Simulation summary

## Li5MnPt6 (space group Immm), spins alternating (001) planes
hybrid DFT (HSE06) results
theoretical bandgap: 0.00 eV

## Hf2ZrNbS8 (space group P3m1), +1.6% uniaxial strain along [1-100], other dimensions held
HSE06+D3(BJ) results
theoretical bandgap: 0.00 eV

## CBr2Se4 (space group Pna21), -0.75% uniaxial strain along [010]
rVV10 results
remark: doubtful: it relaxed to a cell whose proportions differ from the given one's by over 8%
theoretical bandgap: 1.02 eV

## CaSrTi2O6 (space group I-42m), at 4 GPa
GW (G₀W₀@PBEsol) results
theoretical bandgap: 3.96 eV

## PtAg2CuAl4 (space group P3m1)
hybrid DFT (HSE06) results
theoretical bandgap: 0.00 eV

## C6H4N2O (space group P21/c)
B1WC results
theoretical bandgap: 3.56 eV

## PbZrS3 (space group Pm-3m)
r²SCANh+SOC results
theoretical bandgap: 1.11 eV

## ordered Sr0.5Ca0.5CuAs (space group P-3m1), -1.5% uniaxial strain along [0001]
hybrid DFT (HSE06) results
theoretical bandgap: 0.61 eV

## YScTl2Se4 (space group P2/m)
PBE0 results
theoretical bandgap: 1.91 eV

## ordered In0.5Al1.5S0.5Te2.5 (space group Cm), at 4.5 GPa
rMS-RPBEl results
theoretical bandgap: 0.58 eV

## ZrNbSi2Bi2 (space group P4mm), +1.2% uniaxial strain along [001]
hybrid DFT (HSE06) results
theoretical bandgap: 0.00 eV

## TiIrCu4 (space group F-43m)
HISS results
theoretical bandgap: 0.00 eV

## LiNbO3-type zinc tin trioxide, +1.2% uniaxial strain along [1-100]
DSH results
theoretical bandgap: 3.97 eV
lab value: unstrained ZnSnO3 (R3c): band gap 3.4 eV

## Rb4PtAs2 (space group R-3m), at 3 GPa
vdW-DF3-opt2 results
theoretical bandgap: 0.00 eV

## B2 MnPd (space group Pm-3m), +2.4% biaxial strain in the (001) plane, other dimensions held
DFT-PBEsol results
remark: not the ground state
theoretical bandgap: 0.00 eV
lab value: unstrained MnPd (P4/mmm): band gap 0 eV (metallic, no gap)

## KNiRhCl6 (space group P-31m)
PBEsol+DMFT results
theoretical bandgap: 1.08 eV

## ordered Mg0.2Cd0.8S0.8Te0.2 (space group R3m), +2.4% uniaxial strain along [0001], other dimensions held
HISS results
theoretical bandgap: 1.04 eV

## Sr2Ta2O7 (space group Cmcm)
r²SCAN0 results
theoretical bandgap: 5.45 eV
lab value: band gap 4.5 eV

## indium sesquioxide (In2O3) (space group Cmcm)
DFT (r2SCAN) results
theoretical bandgap: 1.01 eV
lab value: In2O3 (bixbyite): band gap 2.9 eV (direct, dipole-forbidden)

## α-tin(II) selenide, +2.25% shear strain between [100] and [001]
hybrid DFT (HSE06) results
theoretical bandgap: 1.10 eV
lab value: unstrained SnSe (B29, Pnma): band gap 0.88 eV

## NaLiMgZrSe4 (space group P2/m), -0.5% uniaxial strain along [100]
DFT (r2SCAN) results
theoretical bandgap: 0.87 eV

## NaBaPbNbO6 (space group F-43m)
hybrid DFT (HSE06) results
theoretical bandgap: 3.18 eV

## ordered Cd0.125Zn0.875 (space group Fm-3m)
DFT (LDA) results
theoretical bandgap: 0.00 eV

## ordered Hf0.75Ti0.25TaSi (space group Amm2), -1% uniaxial strain along [010]
DFT (r2SCAN) results
theoretical bandgap: 0.00 eV

## Ir3Sn4 (space group C2/m)
DFT (LDA) results
theoretical bandgap: 0.00 eV

## SrCa6 (space group R-3)
HSEsol results
theoretical bandgap: 0.00 eV

## Al3B5N6As2 (space group Pmm2)
r²SCAN+D3(BJ) results
theoretical bandgap: 0.00 eV

## Pd3Ni2AgIn2 (space group R3m)
optPBE-vdW results
theoretical bandgap: 0.00 eV

## AuZrPO5 (space group C2/c)
TM results
theoretical bandgap: 2.41 eV

## Ru5Ge (space group Cmmm), +3% shear strain between [001] and [100]
optPBE-vdW results
theoretical bandgap: 0.00 eV

## ZrNb (space group Pmm2)
hybrid DFT (HSE06) results
theoretical bandgap: 0.00 eV

## Li2MgI4 (space group P-1)
GW (G₀W₀@r²SCAN) results
theoretical bandgap: 4.42 eV